{"formula": "La5MgRe3O16", "sg": "P-1", "xc": "r²SCAN", "electron density of states mass [m_e]": 15, "effective density of conduction states at 300 K [per cm³]": 1.5e+21, "distance to the next conduction band of its spin [eV]": 0.00, "hole mass [m_e]": 24, "hole density of states mass [m_e]": 8.7, "effective density of valence states at 300 K [per cm³]": 6.4e+20}
{"formula": "Ac₅Bi₂O₁₀Cl", "sg": "C2/m", "xc": "r²SCAN", "electron density of states mass [m_e]": 1.8, "effective density of conduction states at 300 K [per cm³]": 6.3e+19, "distance to the next conduction band [eV]": 0.91, "hole mass [m_e]": 2.9, "hole density of states mass [m_e]": 4.8, "effective density of valence states at 300 K [per cm³]": 2.6e+20}
{"formula": "TlPbVCl₆", "sg": "P312", "xc": "r²SCAN+U+rVV10", "electron density of states mass [m_e]": 5.7, "effective density of conduction states at 300 K [per cm³]": 3.4e+20, "distance to the next conduction band of its spin [eV]": 1.22, "distance to the conduction bottom of the other spin [eV]": 1.27, "hole mass [m_e]": 2.7, "hole density of states mass [m_e]": 3.4}
{"formula": "ordered Ba₀.₂₅Sr₀.₅Ca₀.₂₅S", "sg": "P2/m", "xc": "r²SCAN+rVV10", "electron density of states mass [m_e]": 0.93, "effective density of conduction states at 300 K [per cm³]": 2.2e+19, "distance to the next conduction band [eV]": 0.01, "hole mass [m_e]": 0.96, "hole density of states mass [m_e]": 1.5, "effective density of valence states at 300 K [per cm³]": 4.5e+19}
{"formula": "MgCoSnO₄", "sg": "Imma", "xc": "r²SCAN+U", "electron density of states mass [m_e]": 0.33, "effective density of conduction states at 300 K [per cm³]": 4.9e+18, "distance to the next conduction band of its spin [eV]": 1.42, "hole mass [m_e]": 2.4, "hole density of states mass [m_e]": 4.4, "effective density of valence states at 300 K [per cm³]": 2.3e+20}
{"formula": "CuInSnSe₄", "sg": "Imma", "xc": "r²SCAN+rVV10", "electron density of states mass [m_e]": 0.10, "effective density of conduction states at 300 K [per cm³]": 8.1e+17, "distance to the next conduction band [eV]": 0.10, "hole mass [m_e]": 0.81, "hole density of states mass [m_e]": 2.8, "effective density of valence states at 300 K [per cm³]": 1.2e+20}
{"formula": "SrYAgTe3", "sg": "Cmcm", "xc": "r²SCAN+rVV10", "electron density of states mass [m_e]": 0.77, "effective density of conduction states at 300 K [per cm³]": 1.7e+19, "distance to the next conduction band [eV]": 0.14, "hole mass [m_e]": 0.58, "hole density of states mass [m_e]": 0.88, "effective density of valence states at 300 K [per cm³]": 2.1e+19}
{"formula": "ZnP", "sg": "Pbca", "xc": "r²SCAN", "electron density of states mass [m_e]": 1.2, "effective density of conduction states at 300 K [per cm³]": 3.3e+19, "distance to the next conduction band [eV]": 0.09, "hole mass [m_e]": 0.40, "hole density of states mass [m_e]": 0.85, "effective density of valence states at 300 K [per cm³]": 1.9e+19}
{"formula": "NaHoSiO4", "sg": "Pnma", "xc": "r²SCAN", "electron density of states mass [m_e]": 0.51, "effective density of conduction states at 300 K [per cm³]": 9e+18, "distance to the next conduction band [eV]": 0.95, "hole mass [m_e]": 3.2, "hole density of states mass [m_e]": 6.7, "effective density of valence states at 300 K [per cm³]": 4.4e+20}
{"formula": "MnIn2PuO8", "sg": "Cmmm", "xc": "r²SCAN", "electron density of states mass [m_e]": 1.2, "effective density of conduction states at 300 K [per cm³]": 3.5e+19, "distance to the next conduction band of its spin [eV]": 0.29, "distance to the conduction bottom of the other spin [eV]": 0.78, "hole mass [m_e]": 1.7, "hole density of states mass [m_e]": 1.5}
{"formula": "BaYMnO₄", "sg": "Pnma", "xc": "r²SCAN+U", "electron density of states mass [m_e]": 4.4, "effective density of conduction states at 300 K [per cm³]": 2.3e+20, "distance to the next conduction band of its spin [eV]": 0.00, "hole mass [m_e]": 2.4, "hole density of states mass [m_e]": 6.9, "effective density of valence states at 300 K [per cm³]": 4.5e+20}
{"formula": "Rb₄CaCd₃Cl₁₂", "sg": "Im3̄m", "xc": "r²SCAN+rVV10", "electron density of states mass [m_e]": 0.37, "effective density of conduction states at 300 K [per cm³]": 5.7e+18, "distance to the next conduction band [eV]": 2.16, "hole mass [m_e]": 0.91, "hole density of states mass [m_e]": 0.85, "effective density of valence states at 300 K [per cm³]": 2e+19}
{"formula": "K₂OsCl₄F₂", "sg": "I4/mmm", "xc": "r²SCAN+rVV10", "electron density of states mass [m_e]": 17, "effective density of conduction states at 300 K [per cm³]": 1.7e+21, "distance to the next conduction band of its spin [eV]": 0.00, "hole mass [m_e]": 2.1, "hole density of states mass [m_e]": 3.6, "effective density of valence states at 300 K [per cm³]": 1.7e+20}
{"formula": "VSbO₅", "sg": "C2/c", "xc": "r²SCAN", "electron density of states mass [m_e]": 1.4, "effective density of conduction states at 300 K [per cm³]": 4e+19, "distance to the next conduction band [eV]": 1.03, "hole mass [m_e]": 4.7, "hole density of states mass [m_e]": 4.8, "effective density of valence states at 300 K [per cm³]": 2.6e+20}
{"formula": "KPdF₄", "sg": "Cmcm", "xc": "r²SCAN", "electron density of states mass [m_e]": 3.4, "effective density of conduction states at 300 K [per cm³]": 1.6e+20, "distance to the next conduction band of its spin [eV]": 0.38, "hole mass [m_e]": 0.49, "hole density of states mass [m_e]": 3.0, "effective density of valence states at 300 K [per cm³]": 1.3e+20}
{"formula": "NaMg₂RhH₈", "sg": "P3̄m1", "xc": "r²SCAN", "electron density of states mass [m_e]": 1.2, "effective density of conduction states at 300 K [per cm³]": 3.2e+19, "distance to the next conduction band [eV]": 2.16, "hole mass [m_e]": 1.9, "hole density of states mass [m_e]": 1.8, "effective density of valence states at 300 K [per cm³]": 6.2e+19}
{"formula": "Cs₃VO(CO₃)(O₂)₂", "sg": "Cm", "xc": "r²SCAN", "electron density of states mass [m_e]": 6.5, "effective density of conduction states at 300 K [per cm³]": 4.1e+20, "distance to the next conduction band [eV]": 0.24, "hole mass [m_e]": 28, "hole density of states mass [m_e]": 20, "effective density of valence states at 300 K [per cm³]": 2.3e+21}
{"formula": "Rb₂ZrAt₆", "sg": "Fm3̄m", "xc": "r²SCAN+rVV10", "electron density of states mass [m_e]": 5.3, "effective density of conduction states at 300 K [per cm³]": 3e+20, "distance to the next conduction band [eV]": 0.00, "hole mass [m_e]": 0.89, "hole density of states mass [m_e]": 3.6, "effective density of valence states at 300 K [per cm³]": 1.7e+20}
{"formula": "Bi₂CuS₃", "sg": "P1̄", "xc": "r²SCAN+rVV10", "electron density of states mass [m_e]": 0.96, "effective density of conduction states at 300 K [per cm³]": 2.4e+19, "distance to the next conduction band [eV]": 0.21, "hole mass [m_e]": 0.77, "hole density of states mass [m_e]": 0.77, "effective density of valence states at 300 K [per cm³]": 1.7e+19}
{"formula": "Pb2Mn(BO3)2", "sg": "C2/m", "xc": "r²SCAN+U", "electron density of states mass [m_e]": 0.52, "effective density of conduction states at 300 K [per cm³]": 9.5e+18, "distance to the next conduction band of its spin [eV]": 0.83, "hole mass [m_e]": 38, "hole density of states mass [m_e]": 21, "effective density of valence states at 300 K [per cm³]": 2.4e+21}
{"formula": "BaTiO3", "sg": "P63/mmc", "xc": "r²SCAN", "electron density of states mass [m_e]": 0.77, "effective density of conduction states at 300 K [per cm³]": 1.7e+19, "distance to the next conduction band [eV]": 0.37, "hole mass [m_e]": 2.0, "hole density of states mass [m_e]": 3.0, "effective density of valence states at 300 K [per cm³]": 1.3e+20}
{"formula": "Cs₂MnGeBr₆", "sg": "Fm3̄m", "xc": "r²SCAN+U+rVV10", "electron density of states mass [m_e]": 0.84, "effective density of conduction states at 300 K [per cm³]": 1.9e+19, "distance to the next conduction band of its spin [eV]": 0.67, "hole mass [m_e]": 1.3, "hole density of states mass [m_e]": 2.5, "effective density of valence states at 300 K [per cm³]": 1e+20}
{"formula": "C₈H₁₂N₂O₆", "sg": "P2₁/c", "xc": "r²SCAN+rVV10", "electron density of states mass [m_e]": 11, "effective density of conduction states at 300 K [per cm³]": 8.9e+20, "distance to the next conduction band [eV]": 0.00, "hole density of states mass [m_e]": 27, "effective density of valence states at 300 K [per cm³]": 3.5e+21, "distance to the next valence band [eV]": 0.00}
{"formula": "EuReH9", "sg": "Cmcm", "xc": "r²SCAN", "electron density of states mass [m_e]": 0.59, "effective density of conduction states at 300 K [per cm³]": 1.1e+19, "distance to the next conduction band of its spin [eV]": 0.84, "distance to the conduction bottom of the other spin [eV]": 0.35, "hole mass [m_e]": 21, "hole density of states mass [m_e]": 10}
{"formula": "aleksite (PbBi₂Te₂S₂)", "xc": "r²SCAN+rVV10", "electron density of states mass [m_e]": 0.14, "effective density of conduction states at 300 K [per cm³]": 1.4e+18, "distance to the next conduction band [eV]": 0.86, "hole mass [m_e]": 0.25, "hole density of states mass [m_e]": 0.23, "effective density of valence states at 300 K [per cm³]": 2.7e+18}
{"formula": "Cs3RbMn2Cl8", "sg": "P-3m1", "xc": "r²SCAN+U+rVV10", "electron density of states mass [m_e]": 0.52, "effective density of conduction states at 300 K [per cm³]": 9.3e+18, "distance to the next conduction band of its spin [eV]": 0.48, "hole mass [m_e]": 11, "hole density of states mass [m_e]": 13, "effective density of valence states at 300 K [per cm³]": 1.2e+21}
{"formula": "CrAl", "sg": "Fd3̄m", "xc": "r²SCAN", "electron density of states mass [m_e]": 4.7, "effective density of conduction states at 300 K [per cm³]": 2.5e+20, "distance to the next conduction band of its spin [eV]": 1.05, "hole mass [m_e]": 0.81, "hole density of states mass [m_e]": 7.2, "effective density of valence states at 300 K [per cm³]": 4.9e+20}
{"formula": "KH₃P₂O₆", "sg": "P2₁/c", "xc": "r²SCAN", "electron density of states mass [m_e]": 2.3, "effective density of conduction states at 300 K [per cm³]": 8.6e+19, "distance to the next conduction band [eV]": 0.03, "hole mass [m_e]": 24, "hole density of states mass [m_e]": 21, "effective density of valence states at 300 K [per cm³]": 2.4e+21}
{"formula": "Tl₃AsO₄", "sg": "P6₃", "xc": "r²SCAN", "electron density of states mass [m_e]": 0.41, "effective density of conduction states at 300 K [per cm³]": 6.5e+18, "distance to the next conduction band [eV]": 0.66, "hole mass [m_e]": 1.8, "hole density of states mass [m_e]": 5.0, "effective density of valence states at 300 K [per cm³]": 2.8e+20}
{"formula": "C₁₄H₁₁ClN₂OS", "sg": "P1̄", "xc": "r²SCAN+rVV10", "electron density of states mass [m_e]": 9.2, "effective density of conduction states at 300 K [per cm³]": 7e+20, "distance to the next conduction band [eV]": 0.02, "hole mass [m_e]": 9.2, "hole density of states mass [m_e]": 6.7, "effective density of valence states at 300 K [per cm³]": 4.4e+20}
{"formula": "PbPdCl₄", "sg": "I4̄m2", "xc": "r²SCAN+rVV10", "electron density of states mass [m_e]": 2.4, "effective density of conduction states at 300 K [per cm³]": 9.1e+19, "distance to the next conduction band [eV]": 1.81, "hole mass [m_e]": 1.1, "hole density of states mass [m_e]": 0.79, "effective density of valence states at 300 K [per cm³]": 1.8e+19}
{"formula": "Rb₂BrClF₈", "sg": "Immm", "xc": "r²SCAN", "electron density of states mass [m_e]": 6.6, "effective density of conduction states at 300 K [per cm³]": 4.2e+20, "distance to the next conduction band [eV]": 0.01, "hole mass [m_e]": 6.3, "hole density of states mass [m_e]": 8.6, "effective density of valence states at 300 K [per cm³]": 6.3e+20}